Simulation summary

HSE06 + SOC predicts that the AlGaN (Al fraction 0.625)/GaN heterojunction, pseudomorphic on GaN(10−10) (remark: this method failed a lab check: barrier for holes) has a band offset VBM(Al0.625Ga0.375N) − VBM(GaN) of -0.450 eV. r2SCAN+rVV10 predicts that P2_1/c HfO2 (10-1)/Pmc2_1 AlInN2 (010) [wurtzite (10-10)], coincidence cell 2 has a separation work of 2.07 J/m^2, a shortest distance across the interface of 2.16 angstrom and a dipole potential step across the interface of 0.336 eV. r2SCAN with HSE06 band edges gives ZnSe (001) with a ScSi overlayer (remark: this method failed a lab check: a barrier's change between two contacts on one III–V crystal; this method failed a lab check: a barrier's change between two nitrides or other such compounds on Si or Ge) a Φ_Bn of 0.703 eV and a Φ_Bp of 1.59 eV. HSE06 with r2SCAN's spin-orbit shift gives the 2D heterostructure In2Se3-tet/GaS a computed band gap of GaS of 3.30 eV and a computed band gap of In2Se3-tet of 1.50 eV. r2SCAN+rVV10 predicts that Fm-3m PbS (100)/Fm-3m PbSe (100) has a separation work of 0.717 J/m^2, a shortest distance across the interface of 2.99 angstrom and a dipole potential step across the interface of 0.0441 eV. r2SCAN+rVV10 with HSE06 band edges gives R-3c Al2O3 (01-12) on P2/c NiWO4 (010) a band offset VBM(Al2O3) − VBM(NiWO4) of 0.391 eV and a band offset CBM(Al2O3) − CBM(NiWO4) of 4.70 eV. r2SCAN+rVV10 with HSE06 band edges predicts that the R-3m Bi3Se4 (0001)/P4_2/mnm SnO2 (101) interface (remark: this method failed a lab check: a barrier's change between two metals on one substrate) has a Φ_Bn of -0.0415 eV and a Φ_Bp of 2.89 eV. r2SCAN+rVV10 gives Pm-3m SrTl (110)/Pm-3m SrTiO3 (110) (remark: this method failed a lab check: work of separation) a separation work of 1.67 J/m^2. r2SCAN+rVV10 predicts that P2_1/c HfO2 (11-1)/P-4m2 CdZnTe2 (100) [zincblende (110)] has a separation work of 0.409 J/m^2, a shortest distance across the interface of 1.95 angstrom and a dipole potential step across the interface of 0.0436 eV. r2SCAN+rVV10 with HSE06 band edges gives I4/mcm CsN3(100) on P63/mmc MoS2(0001) a band offset VBM(CsN3) − VBM(MoS2) of -0.291 eV and a band offset CBM(CsN3) − CBM(MoS2) of 3.67 eV. r²SCAN gives orthorhombic Ti8Ga4N (Pmmm, orthorhombic) (remark: the magnetic order is undecided) a magnetic moment of 0.34 Bohr magnetons per atom. r²SCAN gives Ga2AsSb (001) with an Er overlayer an interfacial energy γ of -3.44 J/m^2.